First-principles data

With r²SCAN-L, we obtain for triclinic SnPbAuI7 (space group P1) a V/N of 40.2 Å^3/atom.

Calculations on triclinic RbAsCl3F (space group P1) with HSE06+BSE yield a binding energy Eb of the lowest-energy direct exciton of 1.762 eV, an energy of the lowest optically active exciton of 3.075 eV and a n(589 nm) with excitonic effects of 1.909.

Calculations on cubic TaNbMoAu (space group F-43m) with MACE-MPA-0 (machine-learned potential) (remark: without LO-TO splitting) yield a highest-frequency Γ mode without LO–TO splitting of 164 cm^-1.

Calculations on cubic Ti6InPb (space group Pm-3) with PET-OMAD-S (machine-learned potential) (remark: without LO-TO splitting) yield a highest-frequency Γ mode without LO–TO splitting of 271 cm^-1.

With MS-PBEl, we obtain for hexagonal Sc2GeO (space group P6_3/mmc) a ΔEf of -1.74 eV/atom.

Calculations on tetragonal Cs2AsOF5 (space group I4mm) with DFT-r2SCAN yield a lowest q = 0 optical phonon frequency ν_opt (minus sign if imaginary) of 59.94 cm^-1, a mean clamped-ion dielectric constant of 2.102, a directionally averaged long-wavelength refractive index of 1.450 and an optical anisotropy Δn (ne − no) of 0.006.

Calculations on GaAlSe3 (space group Cc) with DFT (LDA) (remark: doubtful: it includes the strain energy of another functional's geometry) yield a ΔEf of -0.67 eV/atom.

With DFT-HSE06, we obtain for rhombohedral PbLa2SnO6 (space group R3) a computed Eg^dir of 3.961 eV, a hole conductivity effective mass (directional harmonic mean) of 1.921 mₑ, a Voigt–Reuss–Hill shear modulus of 36.94 GPa, an E_VRH of 97.84 GPa, a stiffness matrix element C11 of 199.1 GPa and a stiffness matrix element C12 of 114.6 GPa.

Calculations on tetragonal Mg3Pt2Au (space group P4/mmm) (+0.75% isotropic strain within the (110) plane) with DFT-r2SCAN yield a relative change in the (110) interplanar spacing of -0.741 %.

Calculations on trigonal AlAsSnSe (space group P3m1) with HSE06+D3 yield a V/N of 27.5 Å^3/atom.

Calculations on orthorhombic Mn2SnS4 (space group Cmmm) (+0.75% [010]/[100] shear strain) with DFT (LDA) yield an electronic DOS in a window of about ±0.2 eV centered on the Fermi energy of 0.154 states/eV per atom, a maximum local spin moment of 4.326 μB, a strain energy per atom of 0.131 meV atom⁻¹ and a shear stress component of 0.313 GPa.

Calculations on trigonal Ti3SSe5 (space group P3m1) with r²SCAN+rVV10 yield a K0 of 37 GPa.